r2SCAN predicts that B at the Ir(111)/3C-SiC(111) coincidence interface with Si-terminated SiC (one solute atom per 0.77 nm², matched at 4:3 surface cells, rotated by 30°, SiC strained by 1.9% and 1.9%) (remark: not checked against measurements; an idealized interface, with no sites tried inside the SiC; the conductor would break within itself first; includes a transfer of charge that parted faces wouldn't have) has an E_seg,FS (interstitial site in bulk Ir, solute on the SiC fracture surface, negative if favourable) of -1.36 eV.